Q: What does DFT (LDA) give for the point defect v_Ga^{×} in wurtzite GaN (space group P6_3mc, No. 186) (36-atom cell) (remark: doubtful: the moment doesn't fit the electron count, so bands are partly filled on this k-mesh)?
A: The cell spin magnetic moment is 2.861 μB and the largest single-site spin moment (m_max) is 0.233 μB.

Task: estimate the DFT-PBEsol result for the point defect Mg_Cu in delafossite CuYO2 (space group R-3m, No. 166) (1 in 7).
Answer: cell spin magnetic moment 0.926 μB and largest single-site spin moment (m_max) 0.036 μB